Simulation summary

HSEsol predicts that Y3In2N5 (space group R-3m) has a calculated E_g^dir of 2.700 eV.
HSE06@PBE predicts that SnSi5C6 (space group P3m1) (ε_biax = -2.4% in the (0001) plane) has a calculated E_g^dir of 3.051 eV.
BLYP predicts that CaAl2ZrO6 (space group R32) has a calculated E_g^dir of 3.757 eV.
B3LYP predicts that GeSi3 (space group P-4m2) has a calculated E_g^dir of 2.040 eV.
RPBE gives ordered Na0.5Li0.5S (space group P63/mmc) (ε_[1-100] = -0.8%, uniaxial) a calculated E_g^dir of 1.054 eV.
HSE06@PBE predicts that Cd6S5Se (space group P3m1) (+1.6% biaxial (10-10) strain at constant perpendicular cell length) has a calculated E_g^dir of 1.561 eV.
hybrid DFT (HSE06) predicts that AlSb has a calculated E_g^dir of 2.345 eV. As measured, it has a smallest direct gap of 2.3 eV (zincblende, 295 K, critical point E0, electroreflectance).
hybrid DFT (HSE06) gives AlBNP (space group P3m1) (on the lattice of AlBNAs) a calculated E_g^dir of 1.916 eV.